First-principles data

1. ScAl7Ti8N16 [P-1]: DFT-r2SCAN volume per atom 9.1 A^3/atom